compound	space group	method	remark	result
Zr2Sb2S7	#44	r²SCAN+rVV10	-	mean Bader basin volume (Zr) 12.8 Å³; mean Bader basin volume (Sb) 26.9 Å³; mean Bader basin volume (S) 26.4 Å³
tin tetrachloride (SnCl4)	#14	r²SCAN+rVV10	-	elastic constant (C44) 5.6 GPa; elastic constant (C55) 6.5 GPa; elastic constant (C66) 5.3 GPa; elastic constant (C15) 1.1 GPa; elastic constant (C25) -0.6 GPa; elastic constant (C35) 1.0 GPa
C17H12FNO	#2	r²SCAN+rVV10	-	gap slope with pressure -176 meV/GPa; calculated gap slope with log volume 2.03 eV; calculated least direct gap slope with log volume 2.10 eV; hydrostatic bulk modulus 11.5 GPa
Sc3Zr5	#25	DFT-r2SCAN	-	bulk modulus 78 GPa
FeSeCl7	#1	r²SCAN+U+rVV10	-	nearest neighbours (Fe–Cl) 2.16 Å; nearest neighbours (Se–Cl) 2.16 Å
Fe6AlSi5	Immm	DFT-r2SCAN	-	resistivity times mean free path along worst axis 19.9 ×10⁻¹⁶ Ω m²
La4NSeS2	#10	DFT-r2SCAN	-	resistivity times mean free path along worst axis 30.4 ×10⁻¹⁶ Ω m²
Ca2AuZn4Ge3	P-4m2	DFT-r2SCAN	-	permittivity at 633 nm (ε1) 6.2; permittivity at 633 nm (ε2) 16
KNbOCl4	#5	r²SCAN+rVV10 shifted to the HSE06 gap	-	refractive index at long wavelengths 1.94; electronic permittivity 3.78; refractive index at 589 nm 2.02; birefringence at long wavelengths 0.103; birefringence at 589 nm 0.139; Abbe number 16
yttrium oxycarbonate (Y2O2(CO3))	#40	DFT-r2SCAN	-	bulk modulus 139 GPa
Ta2Ga	#140	DFT-r2SCAN	-	interband ε2 (3 eV) 19; interband ε2 (5 eV) 10
Sb2I2F11	#5	r²SCAN+rVV10	-	nearest neighbours (Sb–F) 1.87 Å; nearest neighbours (I–I) 2.63 Å
CuZn2WO6	P1	DFT-r2SCAN	-	elastic constant (C45) 2.4 GPa; elastic constant (C46) 15.2 GPa; elastic constant (C56) 5.8 GPa
LiCuPaS3	#11	DFT-r2SCAN	-	volume 19 Å³/atom
Zr5SnGe2	I4/mcm	DFT-r2SCAN	metallic, and in good metals electrons carry most of the heat	bulk over shear modulus 1.73; longitudinal sound speed 5.48 km/s; transverse sound speed 3.13 km/s; mean sound speed 3.48 km/s; Debye temperature 377 K; minimum lattice thermal conductivity 0.86 W/(m K)
NbNiGe	#62	DFT-r2SCAN	-	plasma frequency 2.61 eV; rms Fermi velocity 2.64 ×10⁵ m/s; resistivity times mean free path 19.9 ×10⁻¹⁶ Ω m²; lowest plasma frequency 2.12 eV; highest plasma frequency 3.08 eV; resistivity times mean free path along best axis 14.0 ×10⁻¹⁶ Ω m²
Ba2Zn5Ga3	#115	DFT-r2SCAN	-	energy of formation -0.3 eV/atom
NaMgNpBr6	#163	r²SCAN+U	-	nearest neighbours (Mg–Br) 2.69 Å; nearest neighbours (Np–Br) 2.91 Å; nearest neighbours (Na–Br) 3.03 Å
V3W2Mo3	Immm	DFT-r2SCAN	-	states at Fermi level with spin-orbit coupling 0.52 per eV per atom
Eu2Zn2As3	#12	DFT-r2SCAN	-	energy of formation -1.0 eV/atom
cesium iron pyrophosphate (CsFeP2O7)	#14	r²SCAN+U	-	calculated least direct gap 2.79 eV
Sc3Hf3FeBi2	#189	DFT-r2SCAN	-	sizes of spin moments (with spin-orbit coupling, Fe) 2.24 μB; net spin moment (with spin-orbit coupling) 3.10 μB per formula unit
Ag5Zn6Al	#12	DFT-r2SCAN	-	energy of formation 0.0 eV/atom
Cs3CrF7	#55	r²SCAN+U	-	site moments (Cr) 1.63 μB